Simulation summary

Pd6Ge2Si [#190] | DFT-LDA | mean density of states in a window of roughly ±0.4 eV centred on EF 0.237 states/eV per atom
Si2CGe [#156], (0001) biaxial strain, ε = -3% | GFN1-xTB (tight binding) | mean density of states in a window of roughly ±0.4 eV centred on EF 0.154 states/eV per atom | energy difference ΔE with respect to the unstrained lattice 21.36 meV/atom | mean in-plane stress σ∥ (positive = tensile) -6.649 GPa
Ru8CuAl7 [#139], (001) biaxial strain, ε = +1.5% | DFT (PBEsol) | mean density of states in a window of roughly ±0.4 eV centred on EF 0.849 states/eV per atom | energy difference ΔE with respect to the unstrained lattice 5.870 meV/atom | mean in-plane stress σ∥ (positive = tensile) 4.726 GPa
Cu6FeGeS8 [F-43m], at 20 GPa | DFT (PBEsol) | mean density of states in a window of roughly ±0.4 eV centred on EF 0.488 states/eV per atom | spin polarization near the Fermi level 1.56 %
magnetite (Fe3O4) | DFT (PBE) | mean density of states in a window of roughly ±0.4 eV centred on EF 0.495 states/eV per atom | largest local spin magnetic moment μ_spin 3.560 μB; vs expt.: ordered moment 4 μB (powder, for Fe, 298 K, A (tetrahedral) site, room temperature uncertain)
InAl4PN6 [#156], lattice parameters set to InAl4BN6 values | DFT (PBEsol) | mean density of states in a window of roughly ±0.4 eV centred on EF 0.104 states/eV per atom
Ag2V3S6Te [P-62m], +1.2% uniaxial strain along [1-100] | DFT (PBEsol) | mean density of states in a window of roughly ±0.4 eV centred on EF 0.438 states/eV per atom | energy difference ΔE with respect to the unstrained lattice 1.069 meV/atom | uniaxial stress (tension positive) 1.714 GPa
La4Pt3O10 [#139], lattice parameters set to La4Ni3O10 values | DFT (r2SCAN) | mean density of states in a window of roughly ±0.4 eV centred on EF 0.157 states/eV per atom
PbSi11 [#8] | DFT (PBEsol) | mean density of states in a window of roughly ±0.4 eV centred on EF 0.081 states/eV per atom
HfZr4S10 [#166] | DFT (PBEsol) | mean density of states in a window of roughly ±0.4 eV centred on EF 0.248 states/eV per atom
thiospinel CuTi2S4 [#227] | r²SCAN+rVV10 (remark: doubtful) | mean density of states in a window of roughly ±0.4 eV centred on EF 0.457 states/eV per atom
NbW3S8 [#44], -3% (010) biaxial strain, out-of-plane dimension fixed | GFN1-xTB (tight binding) | mean density of states in a window of roughly ±0.4 eV centred on EF 0.365 states/eV per atom | energy difference ΔE with respect to the unstrained lattice 21.56 meV/atom | mean in-plane stress σ∥ (positive = tensile) -7.360 GPa
NbW3S2Se6 [#156], (0001) biaxial strain, ε = +1.2% | rev-vdW-DF2 | mean density of states in a window of roughly ±0.4 eV centred on EF 0.236 states/eV per atom | energy difference ΔE with respect to the unstrained lattice 3.702 meV/atom | mean in-plane stress σ∥ (positive = tensile) 2.576 GPa
Ti2TaRu3 [#65], +0.75% shear deformation between [001] and [100] | DFT (PBEsol) (remark: doubtful) | mean density of states in a window of roughly ±0.4 eV centred on EF 0.578 states/eV per atom
TaMoSn2S8 [#25], +1% (010) biaxial strain, out-of-plane dimension fixed | r²SCAN+D3(BJ) | mean density of states in a window of roughly ±0.4 eV centred on EF 0.330 states/eV per atom | energy difference ΔE with respect to the unstrained lattice 2.218 meV/atom | mean in-plane stress σ∥ (positive = tensile) 1.721 GPa
GeSi3C3Sn [#6] | DFT (PBE) | mean density of states in a window of roughly ±0.4 eV centred on EF 0.119 states/eV per atom